pristine C54 TiSi2(001), In atom (bonded to Si of the surface) of reacted InCl3 (split into In (on Si) and 3 × Cl (on Ti)), coverage 0.64 × 10¹⁴ cm⁻²; RPBE ΔSCF on r2SCAN+rVV10 geometries (remark: not checked against measurements; the thin slab distorts; the surface is metastable, as it has a lower form; other products may be lower); core-level In 3d5/2 binding-energy shift (relative to In bonded to 3 Cl in gaseous InCl3, after adding the adsorbate-free surface's work function): -4.89 eV
OH-terminated bixbyite In2O3(111) with a bridging OH density of 3.4 nm⁻², surface In atom (bonded to 5 O, and to N of the adsorbate; 1.6 Å below the adsorbate-free surface's top heavy atom) beside the adsorbed product of the step O-H* + ZrCp(NMe2)3 → O-Zr(C5H5)(NMe2)2* + HNMe2, coverage 0.56 × 10¹⁴ cm⁻²; HSE06 ΔSCF on r2SCAN+rVV10 geometries (remark: its lab check passed, but had no case like this; the product may have lower forms); core-level In 3d5/2 binding-energy shift (relative to the substrate's own line): 0.22 eV
bare InP(110), surface In atom (bonded to 3 P, and to S of the adsorbate; 0.2 Å below the adsorbate-free surface's top heavy atom) beside the adsorbed product of the step H2S → SH* + H* (H2S dissociates at a bond to H), coverage 0.68 per nm²; PBEsol ΔSCF on r2SCAN+rVV10 geometries (remark: its lab check passed, but had no case like this; the product may have lower forms); core-level In 3d5/2 binding-energy shift (relative to the substrate's own line): -0.11 eV